First-principles data

PBEsol ΔSCF on r2SCAN+rVV10 geometries run on α-cristobalite SiO2(101) with 4.9 single silanols per nm², C atom (in CH3Cl2HfO; bonded to 3 H and O) of the adsorbed product of the step O-HfCl3* + MeOH → O-HfCl2(OMe)* + HCl (earlier: HfCl4 binds at O-H and loses Cl as HCl), coverage 0.61 per nm² (remark: its lab check passed, but had no case like this; the product may have lower forms) finished: BE(C 1s) relative to E_vac of the surface prior to adsorption (single-line experimental calibration) = 291.91 eV
PBEsol on rescaled r2SCAN geometries run on hexagonal Hf (hafnium) (P6_3/mmc, hexagonal), interstitial H atom, H at its most stable position, relative to H2 gas finished: solution energy E_sol excluding zero-point energy = -0.44 eV, ZPE-corrected solution energy (ZPE from r2SCAN) = -0.37 eV
rev-vdW-DF2 run on scission of surface-bound CH3CH(CH2)NC(CH3)NC(CH2)CH2 into surface-bound CH3C(N)NC(CH2)CH2 and CH3CHCH2 on Cu(111) (remark: this method missed its lab check) finished: activation barrier relative to the adsorbed reactant = 1.29 eV
DD-r2SCAN run on CuAu-type In0.5Ga0.5As, Tc replacing Ga, spin-polarized, total moment 1 μB at charge state +1 and 0 μB at charge state 0 finished: mass-weighted atomic displacement between the relaxed +1 and 0 charge states = 1.14 amu^½ Å, maximum ionic displacement between the +1 and 0 charge states = 0.03 Å
DFT (r2SCAN) run on GaN (gallium nitride), Be replacing Ga, defect charge of -1 (remark: such values missed their lab check) finished: average change in nitrogen 1s binding energy from its perfect-crystal value for 4 atoms 1.8 Å from the defect center (initial-state approximation) = -0.85 eV, initial-state N 1s core-level binding energy shift relative to the pristine crystal for an atom 3.3 Å from the defect center = -0.50 eV
hybrid DFT (HSE06) run on P42/nmc-phase Hf0.5Zr0.5O2 with 6.25% Gd and 6.25% Sc cation substitution, compensated by vacancies on 3.12% of the O sites, no applied stress, one SQS realization with cell contents Hf14Zr14Gd2Sc2O62 (remark: not checked against measurements; the tetragonal cell is distorted, and is tetragonal only on average; 4f levels left out) finished: calculated energy band gap (counting any defect levels) = 5.7 eV
RPBE//rev-vdW-DF2 run on CH2NH_ad → CHNH_ad + H_ad on TiSi2(021) (C49 phase, Si termination, axes b > c > a) finished: TS energy vs. gas-phase reactant = -0.18 eV
hybrid DFT (HSE06) run on zinc-blende Si0.5Ge0.5 (F-43m, cubic), Si vacancy defect, an ordered alloy, charge +1, spin 1/2, about C3v symmetry, nucleus: Si with 4 Ge at 2.40 Å, 4.68 Å from the atom with the most spin, mean of 3 alike (remark: sensitive to the k-mesh) finished: local spin population from Voronoi analysis = -0.001 electrons, Np↑ − Np↓ in the atom's PAW sphere = -0.001 electrons
hybrid DFT (HSE06) run on tetragonal Ta5Ni4P4 (I4/m, tetragonal), at the r2SCAN equilibrium geometry finished: Fermi velocity averaged over the Fermi surface = 4.12 ×10⁵ m/s
DFT (r2SCAN) run on amorphous In-Ga-Zn-O (In:Ga:Zn = 1:3:2), O atom (bonded to 2 Ga and 1 Zn; 3.44 Å from the defect) at interstitial H (charge -1; as a hydroxyl; nearest metals Zn at 2.4 Å, Zn at 2.5 Å, Zn at 2.8 Å, In at 2.9 Å and Ga at 2.9 Å) (remark: such values missed their lab check; a learned potential made the glass; metals trap two of the electrons, and in HSE06 such forms are almost never as stable as charge +1) finished: C_Q(¹⁷O) = 5.11 MHz, electric field gradient asymmetry parameter = 0.83
r2SCAN+rVV10 run on Mg-Hf codoped zincblende AlN with 16.7% and 16.7% of the cations replaced, respectively, no applied stress, one SQS realization with cell contents Al32Mg8Hf8N48 finished: average Bader charge of Al = 2.48 e, average Bader charge of Hf = 2.29 e, average Bader charge of Mg = 1.69 e, average Bader charge of N = -2.32 e
PBE0-D3(BJ)//ωB97X-D3(BJ) run on gas-phase dipolar dissociation e⁻ + CH2NH2 → NH2⁻ + CH2⁺ + e⁻, parent molecule: aminomethyl radical (remark: not checked against measurements) finished: 0 K thermochemical limit for the reaction = 14.31 eV